DFT results

Q: What does PBEsol on HSE06 geometries give for a Fe interstitial defect in beta-Si₃N₄ (charge -2, spin 1, about Cs symmetry, nucleus: N with 3 Si at 1.70 to 1.89 Å and 1 Fe at 2.37 Å, 2.37 Å from the atom with the most spin, mean of 2 alike)?
A: The ¹⁴N Fermi contact hyperfine constant is 5.97 MHz, the b(¹⁴N) in A∥ = a + 2b is 1.68 MHz, the ¹⁴N quadrupole coupling constant e²qQ/h is -1.51 MHz and the net spin within the atom's Voronoi cell is 0.037 electrons.

Q: What does PBEsol on HSE06 geometries give for a Fe substitutional on Ga complexed with a N vacancy in alpha-GaN (charge +1, spin 5/2, about Cs symmetry, nucleus: N with 1 Fe at 1.94 Å and 3 Ga at 1.95 to 1.96 Å, 1.94 Å from the atom with the most spin)?
A: The ¹⁴N Fermi contact hyperfine constant is 4.05 MHz, the b(¹⁴N) in A∥ = a + 2b is 0.77 MHz, the ¹⁴N quadrupole coupling constant e²qQ/h is -0.55 MHz and the net spin within the atom's Voronoi cell is 0.211 electrons.

Q: What does r²SCAN on HSE06 geometries give for an Al vacancy in wurtzite AlN (space group P6₃mc) (charge -2, spin 1/2, about Cs symmetry, nucleus: N with 4 Al at 1.89 to 1.90 Å, 2.89 Å from the atom with the most spin, mean of 2 alike) (remark: in a test radical the isotropic part was over 25% off the all-electron value)?
A: The ¹⁴N Fermi contact hyperfine constant is 4.39 MHz and the b(¹⁴N) in A∥ = a + 2b is 2.19 MHz.